{"compound": "ZnSnP2", "space_group": "R-3m", "system": "(0001) surface", "method": "r2SCAN+rVV10", "surface energy [J/m2]": 0.19}
{"compound": "ZnTiN2", "space_group": "Cc", "system": "(001) surface", "method": "r2SCAN+rVV10", "remark": "may be polar", "surface energy [J/m2]": 2.03}
{"compound": "Ti3Au2C2", "space_group": "R-3m", "system": "(0001) surface", "method": "DFT-r2SCAN", "surface energy [J/m2]": 0.81}
{"compound": "Sr2ZrSiO6", "space_group": "Fm-3m", "system": "(210) surface", "method": "DFT-r2SCAN", "surface energy [J/m2]": 1.33}
{"compound": "monoclinic LiBi4S7", "space_group": "C2/m", "system": "(11-2) facet", "method": "r2SCAN+rVV10", "surface energy [J/m2]": 0.31}
{"compound": "rhombohedral Li12BiNb3O16", "space_group": "R3m", "system": "(11-20) facet", "method": "DFT-r2SCAN", "surface energy [J/m2]": 0.92}
{"compound": "orthorhombic MgPd4", "space_group": "Cmmm", "system": "(001) facet", "method": "DFT-r2SCAN", "surface energy [J/m2]": 1.61}
{"compound": "tetragonal ScRu2Ga", "space_group": "P4/mmm", "system": "(111) facet", "method": "DFT-r2SCAN", "surface energy [J/m2]": 1.93}
{"compound": "Pt2B", "space_group": "Pnnm", "system": "(101) surface", "method": "DFT-r2SCAN", "surface energy [J/m2]": 1.66}
{"compound": "Mo5PtGe2", "space_group": "I4/mcm", "system": "(100) surface", "method": "DFT-r2SCAN", "surface energy [J/m2]": 2.04}
{"compound": "trigonal Ga8Sb3Se8", "space_group": "P-3", "system": "(0001) facet", "method": "r2SCAN+D4", "surface energy [J/m2]": 0.09}
{"compound": "trigonal LiSn2Te3", "space_group": "P-3m1", "system": "(01-11) facet", "method": "r2SCAN+rVV10", "surface energy [J/m2]": 0.42}
{"compound": "hexagonal ReOs3Ir3", "space_group": "P63/m", "system": "(12-31) facet", "method": "DFT-r2SCAN", "surface energy [J/m2]": 3.37}
{"compound": "cubic Y3As5O12", "space_group": "I-43m", "system": "(310) facet", "method": "DFT-r2SCAN", "remark": "may be polar", "surface energy [J/m2]": 0.72}
{"compound": "CuAl2-type iron hemiboride", "system": "(110) facet", "method": "DFT-r2SCAN", "surface energy [J/m2]": 3.05}
{"compound": "Co2ScO2(BO3)", "space_group": "Pbam", "system": "(201) surface", "method": "DFT-r2SCAN", "remark": "may be polar", "surface energy [J/m2]": 1.06}
{"compound": "orthorhombic Al2CS", "space_group": "C222", "system": "(131) facet", "method": "DFT-r2SCAN", "surface energy [J/m2]": 1.52}
{"compound": "tetragonal copper(II) metasilicate", "space_group": "P4/mbm", "system": "(100) facet", "method": "r2SCAN+U+rVV10", "remark": "perhaps lowered by a distortion", "surface energy [J/m2]": 0.22}
{"compound": "beta-YPS", "system": "(110) facet", "method": "DFT-r2SCAN", "surface energy [J/m2]": 1.12}
{"compound": "NaAgBeSiS4", "space_group": "I-4", "system": "(101) surface", "method": "DFT-r2SCAN", "surface energy [J/m2]": 0.42}
{"compound": "ErY2CuO6", "space_group": "P1", "system": "(1-10) surface", "method": "DFT-r2SCAN", "surface energy [J/m2]": 0.98}
{"compound": "tetragonal Ca7PtTa16O48", "space_group": "I4/mmm", "system": "(001) facet", "method": "DFT-r2SCAN", "remark": "perhaps lowered by a distortion", "surface energy [J/m2]": 1.32}
{"compound": "chalcopyrite GaAlP2", "system": "(102) facet", "method": "DFT-r2SCAN", "surface energy [J/m2]": 0.98}
{"compound": "triclinic TlGa5(OH)6F12", "space_group": "P-1", "system": "(-112) facet", "method": "DFT-r2SCAN", "remark": "perhaps lowered by a distortion", "surface energy [J/m2]": 0.65}
{"compound": "monoclinic Ta20C19", "space_group": "C2/m", "system": "(001) facet", "method": "DFT-r2SCAN", "surface energy [J/m2]": 1.63}
{"compound": "orthorhombic ZrSiO", "space_group": "Cmcm", "system": "(041) facet", "method": "DFT-r2SCAN", "surface energy [J/m2]": 0.89}
{"compound": "rhombohedral Na2W3S4", "space_group": "R-3", "system": "(10-11) facet", "method": "DFT-r2SCAN", "remark": "perhaps lowered by a distortion", "surface energy [J/m2]": 0.70}
{"compound": "monoclinic Ca2NiHfO6", "space_group": "P21/c", "system": "(110) facet, non-spin-polarized", "method": "DFT-r2SCAN", "remark": "may be polar", "surface energy [J/m2]": 1.80}
{"compound": "orthorhombic SrCu2ZnSe3", "space_group": "Pnma", "system": "(120) facet", "method": "DFT-r2SCAN", "remark": "perhaps lowered by a distortion", "surface energy [J/m2]": 0.44}
{"compound": "tetragonal CaAu3Ga4", "space_group": "P4/mmm", "system": "(100) facet", "method": "r2SCAN+rVV10", "surface energy [J/m2]": 1.09}
{"compound": "ternary skutterudite Rh2Ge3Se3", "space_group": "R-3", "system": "(10-11) surface", "method": "DFT-r2SCAN", "remark": "may be polar", "surface energy [J/m2]": 0.88}
{"compound": "HgIn14Ge6S28", "space_group": "P-1", "system": "(100) surface", "method": "DFT-r2SCAN", "remark": "perhaps lowered by a distortion", "surface energy [J/m2]": 0.30}